Calculated properties

Within r2SCAN+rVV10, Hg(NO3)2 [P21/c] is found to have a lattice energy of 143.8 kJ/mol.